Computed values

Q: What does r²SCAN give for an O atom (bonded to 1 In and 2 Zn; to 2 In and 2 Zn without the defect; 2.26 Å from the defect) at an O vacancy (charge +2; the missing O was bonded to 1 Ga and 3 Zn; nearest metals Zn at 1.7 Å, Zn at 2.4 Å, Ga at 2.4 Å, Zn at 3.0 Å and Ga at 3.3 Å) in amorphous In-Ga-Zn oxide (In:Ga:Zn = 1:1:2) (remark: not checked against measurements; a learned potential made the glass; includes a lasting rearrangement of the glass; without the cell's charged background, about 0.2 eV higher per unit of positive charge; with the core hole its sign may differ)?
A: The initial-state contribution to the O 1s binding energy shift from the average over O atoms in the defect-free film is 0.22 eV and the initial-state contribution to the O 1s binding energy shift, referenced to the same atom with no defect present is 0.22 eV.

Task: estimate the RPBE result for In diffusion along the (10-12)[1-210] symmetric tilt grain boundary in hcp Ru (remark: the same calculation in r2SCAN missed its lab check).
Answer: migration barrier of the In_Ru–V_Ru complex in the [1-210] direction 2.46 eV and migration barrier of the In_Ru–V_Ru complex in the [10-1-1] direction 3.11 eV

Task: estimate the DD-r2SCAN result for technetium incorporated on the silicon sublattice in α-quartz SiO2 (spin state with total moment 4 μB for defect charge -1 and 3 μB for defect charge -2).
Answer: (-/2-) thermodynamic transition level above the valence band edge 9.01 eV and (-/2-) thermodynamic transition level below the conduction band edge 1.57 eV

Q: What does HSE give for an As vacancy near the interface of pseudomorphic Al0.25Ga0.75As on GaAs(001) (6.4 Å into the GaAs from interface 1, at a site bonded to 4 Ga) (remark: one site in one model; a metastable level; the defect moves or rebonds away from this site; not converged with the cell's size; this method missed its lab check; includes rebonding)?
A: The optical (vertical) defect level for charge -1 → -2, referenced to the valence band edge of GaAs is 1.62 eV, the ionic relaxation energy in charge state -2 after a vertical transition from charge state -1 is 0.43 eV, the optical (vertical) defect level for charge -2 → -1, referenced to the valence band edge of GaAs is 0.39 eV, the ionic relaxation energy in charge state -1 after a vertical transition from charge state -2 is 0.79 eV and the mass-weighted displacement ΔQ between charge states -1 and -2 is 19.0 amu^½ Å.

Q: What does DD-PBE0 on HSE06 geometries give for a vacancy of O next to interstitial H in ZrSiO4 (space group I41/amd) (charge -2, spin 1/2, about C1 symmetry)?
A: The total net spin on hydrogen atoms is 0.11 electrons, the total net spin on oxygen atoms is 0.20 electrons, the total net spin on silicon atoms is 0.07 electrons and the total net spin on zirconium atoms is 0.62 electrons.

Task: estimate the r²SCAN result for magnesium incorporated on the silicon sublattice neighboring phosphorus incorporated on the silicon sublattice in 4H-SiC (4H polytype, charge 0, C1 symmetry, atom: the defect's P, with 4 C as neighbours).
Answer: highest single-atom vibrational wavenumber with all other atoms frozen 562 cm⁻¹, Einstein wavenumber along the intermediate principal axis (all other atoms fixed) 506 cm⁻¹ and lowest vibrational wavenumber from the single-atom partial Hessian (all other atoms frozen) 503 cm⁻¹

Q: What does harmonic transition-state theory on r2SCAN+rVV10//rev-vdW-DF2 give for the reaction Cu(Me-amd)* → Cu* + Me-amd* on Al-terminated θ-CuAl2(001) precovered with 2.7 CH3CH(CH2)CH3 per nm² (1.46 nm² cell, Me-amd: N,N'-dimethylacetamidinate) (remark: the same calculation in rev-vdW-DF2 missed its lab check on clean surfaces' barriers; the saddle has no imaginary mode on a rigid slab; the surface itself rearranges; the search may have missed a lower arrangement of the layer; may be too fast, as any rise to the separated fragments isn't counted)?
A: The log10(reaction probability per collision from the gas) at 300 °C, site blocking by the layer ignored is 0.0.

Task: estimate the HSE result for oxygen vacancy near the Al2SiO5/GaN(0001) interface (1.1 Å into a-Al2SiO5 from interface 2, N-face GaN(000-1)/a-Al2SiO5, site bonded to 2 Al and 1 Si) (remark: one site in one model; a lower structure may be missing; this method missed its lab check).
Answer: Fermi level position above the GaN VBM where the stable charge state changes between +2 and 0 2.45 eV, energy from the +2/0 defect transition level up to the GaN CBM 0.76 eV, Fermi level above the amorphous Al2SiO5 VBM at which charge states +2 and 0 have equal formation energy 3.38 eV and (+2/0) charge transition level below the CBM of amorphous Al2SiO5 2.33 eV